Task: estimate the LDA result for Na2InBiI6 (space group R3, #146) (biaxially strained by +1% in the (0001) plane).
Answer: directionally averaged hole effective mass (harmonic mean) 0.535 mₑ

Q: What does MACE-MPA-0 (machine-learned potential) give for Ba$_{3}$CaTi$_{4}$O$_{10}$ (space group I4/mmm) (remark: without LO-TO splitting)?
A: The highest optical phonon frequency at Γ is 574 cm^-1.

Task: estimate the vdW-DF result for Pd$_{2}$PtCd$_{2}$S$_{8}$ (space group C2/m) (remark: doubtful: it includes the strain energy of another functional's geometry).
Answer: ΔH$_{f}$ -0.38 eV/atom

Task: estimate the r2SCAN result for La$_{2}$CuAu$_{3}$Sn$_{4}$ (space group P-4m2).
Answer: a-axis length 4.593 Å, length of lattice vector c 11.31 Å, crystal density 9.796 g/cm³ and average nearest-neighbor distance ⟨d$_{NN}$⟩ 2.852 Å

Task: estimate the N12 result for LiCa$_{2}$AgCl$_{6}$ (space group R3) (pressurized to 1 GPa).
Answer: median ħω of optical transitions 9.137 eV

Q: What does SevenNet-l3i5 (machine-learned potential) give for AgCuBr$_{6}$ (space group R-3) (remark: doubtful: it relaxed to a cell whose proportions differ from the given one's by over 8%)?
A: The lowest zone-centre optic mode frequency (negative when imaginary) is 22.63 cm^-1.

Task: estimate the TM result for Zr$_{4}$CN (space group Cmmm).
Answer: ΔH$_{f}$ -1.02 eV/atom

Task: estimate the HSEsol result for PuIn$_{2}$ (space group Cmmm) ((100) biaxial strain, ε$_{∥}$ = +2.25%, ε$_{⊥}$ = 0) (remark: not the ground state).
Answer: net magnetic moment μ 0.00 μB/atom